Within DFT-PBEsol, antiperovskite InTi3C is found to have a phonon-limited resistivity at 300 K of 39.9 μΩ cm.